Computed values

We ran PBE0-D3(BJ) on the gas-phase reaction Pd(iPr-fmd)2 → Pd(iPr-fmd) + iPr-fmd (iPr-fmd: N,N'-diisopropylformamidinato) and found that its shortest Pd-N distance to the leaving ligand in the reactant is 2.044 Å, its longest Pd-N distance to the leaving ligand in the reactant is 2.076 Å, its total Wiberg-Mayer bond order to the leaving ligand is 0.85, its Bader charge on the leaving ligand in the reactant is -0.37 e and its electronic dissociation energy to unrelaxed fragments is 377 kJ/mol.